First-principles data

GFN1-xTB (tight binding) gives ordered Sn₀.₂₅Si₀.₇₅ in Imm2 (uniaxial [001] strain of +0.8%) an energy relative to the unstrained cell of 0.467 meV/atom and a uniaxial stress, positive in tension of 0.753 GPa.

rigid-ion Morse (force field) predicts that SnGeO4 in Cmmm (+1.5% biaxial strain in the (001) plane) has an energy relative to the unstrained cell of 6.823 meV/atom and a mean in-plane stress, positive in tension of 6.687 GPa.

DFT-PBEsol predicts that ordered AlAs₀.₂₅Sb₀.₇₅ in P4̄m2 (uniaxial [100] strain of +1%) has an energy relative to the unstrained cell of 0.673 meV/atom and a uniaxial stress, positive in tension of 0.805 GPa.

DFT-r2SCAN predicts that SnGe3Si6 in R3m (+2.4% biaxial strain in the (0001) plane) has an energy relative to the unstrained cell of 14.65 meV/atom and a mean in-plane stress, positive in tension of 4.210 GPa.

DFT (LDA) gives Cd₂HgSSe₃Zn in Pmm2 ((001)-plane biaxial strain: +2.4%) an energy relative to the unstrained cell of 4.481 meV/atom and a mean in-plane stress, positive in tension of 1.187 GPa.

optB88-vdW predicts that 4H-ZnS in P63mc (+6.75% shear strain between [1-100] and [11-20]) has an energy relative to the unstrained cell of 8.910 meV/atom and a shear stress of 2.099 GPa.

DFT-r2SCAN predicts that magnesium cyanamide (MgCN₂) in R3̄m ((0001)-plane biaxial strain: +2%) has an energy relative to the unstrained cell of 4.782 meV/atom and a mean in-plane stress, positive in tension of 3.398 GPa.

DFT-PBEsol gives AsGa₂O₈Ta in Cmmm (-3.6% biaxial (010) strain at constant perpendicular cell length) an energy relative to the unstrained cell of 60.46 meV/atom and a mean in-plane stress, positive in tension of -28.76 GPa.